Calculated properties

We ran r2SCAN on ordered Ba₀.₅Sr₀.₅Sb₂ (space group No. 2) (superlattice period 2 + 2) and found that its mean Ba–neighbor distance (10 nearest neighbors) is 3.641 Å.